TiNbO4 (Pnc2), (010) surface, 7.0 Å film by r2SCAN (remark: doubtful: it includes the strain energy of another functional's geometry) → surface energy per unit area 1.49 J m-2
(110)-oriented SnP surface (I4mm), t$_{film}$ = 5.4 Å by PBEsol+D3 (remark: doubtful: it includes the strain energy of another functional's geometry) → surface energy per unit area 0.73 J m-2
(110)-oriented B2 AlCo surface, t$_{film}$ = 10.0 Å by r2SCAN → surface energy per unit area 2.45 J m-2
(010)-oriented PbSO$_{3}$ surface (P2$_{1}$/m), t$_{film}$ = 10.6 Å by r2SCAN+rVV10 (remark: doubtful: it includes the strain energy of another functional's geometry) → surface energy per unit area 0.56 J m-2
(110)-oriented cubic CdSe surface (F$\bar{4}$3m), t$_{film}$ = 17.2 Å by bond-order (force field) → surface energy per unit area 0.75 J m-2
(100)-oriented NbVO$_{4}$ surface (Imm2), t$_{film}$ = 7.9 Å by RPBE (remark: doubtful: it includes the strain energy of another functional's geometry) → surface energy per unit area 0.34 J m-2
(11$\bar{2}$0)-oriented Si$_{2}$CGe surface (R3m), t$_{film}$ = 6.8 Å by PBE → surface energy per unit area 0.55 J m-2
(001)-oriented Al$_{2}$NiCo surface (P2$_{1}$), t$_{film}$ = 9.1 Å by PBE (remark: doubtful: it includes the strain energy of another functional's geometry) → surface energy per unit area 2.42 J m-2
(11$\bar{2}$0)-oriented CoPtO$_{2}$ surface (R$\bar{3}$m), t$_{film}$ = 7.0 Å by LDA (remark: doubtful: it includes the strain energy of another functional's geometry) → surface energy per unit area 2.16 J m-2
Hf3AlN (Cmcm), (110) surface, 9.5 Å film by MACE-MPA-0 (machine-learned potential) → surface energy per unit area 2.03 J m-2
(110)-oriented AlCuRhNi surface (Pmm2), t$_{film}$ = 8.6 Å by r2SCAN (remark: doubtful: it includes the strain energy of another functional's geometry) → surface energy per unit area 1.48 J m-2
(11$\bar{2}$0)-oriented GaInO$_{3}$ surface (R3c), t$_{film}$ = 10.5 Å by PBEsol → surface energy per unit area 1.28 J m-2
(010)-oriented NbTaHfC$_{3}$ surface (Imm2), t$_{film}$ = 6.7 Å by r2SCAN+D3(BJ) → surface energy per unit area 2.03 J m-2
(100)-oriented beta-Ga$_{2}$O$_{3}$ surface (C2/m), t$_{film}$ = 17.9 Å by PBEsol → surface energy per unit area 0.59 J m-2
(11$\bar{2}$0)-oriented Al$_{3}$NiCoAg surface (P3m1), t$_{film}$ = 8.4 Å by PET-OMat-S (machine-learned potential) → surface energy per unit area 1.22 J m-2
rutile HfO2 (P42/mnm), (001) surface, 4.8 Å film by PBE → surface energy per unit area 2.39 J m-2
Cu2O (Pn-3m), (111) surface, 9.8 Å film by vdW-DF2 → surface energy per unit area 0.85 J m-2
(100)-oriented CrTiO$_{4}$ surface (Pmn2$_{1}$), t$_{film}$ = 8.7 Å by WC (remark: doubtful: it includes the strain energy of another functional's geometry) → surface energy per unit area 1.21 J m-2
(100)-oriented VNb$_{3}$ surface (Pmma), t$_{film}$ = 9.6 Å by r2SCAN (remark: doubtful: it includes the strain energy of another functional's geometry) → surface energy per unit area 2.37 J m-2
(001)-oriented rock-salt YS surface (Fm$\bar{3}$m), t$_{film}$ = 10.9 Å by PBEsol → surface energy per unit area 0.75 J m-2
(010)-oriented RbCsSiBrI$_{5}$ surface (Imm2), t$_{film}$ = 15.9 Å by PBEsol → surface energy per unit area 0.09 J m-2
BaSrO2 (R-3m), (11-20) surface, 9.6 Å film by rigid-ion Morse (force field) → surface energy per unit area 1.01 J m-2
(010)-oriented GaInSc$_{2}$N$_{4}$ surface (P2$_{1}$/m), t$_{film}$ = 6.3 Å by PET-MAD-S 1.6 (machine-learned potential) → surface energy per unit area 2.08 J m-2
(001)-oriented rock-salt SnTe surface (Fm$\bar{3}$m), t$_{film}$ = 6.3 Å by LDA (remark: doubtful: it includes the strain energy of another functional's geometry) → surface energy per unit area 0.24 J m-2